Calculations on Sb_3/RuAl(110) (clean surface) (lowest-energy structure lying parallel to the surface) with PBEsol yield a shortest Sb-Sb bond length in the cluster of 3.26 Å, a nearest-neighbour distance to surface Ru of 2.54 Å, a cluster net charge from Bader analysis of 0.05 e, a sum of the Hirshfeld spin moments of the cluster atoms of 0.0 Bohr magnetons and an adhesion energy of the cluster to the support, without cluster relaxation energy (positive = attractive) of 10.94 eV.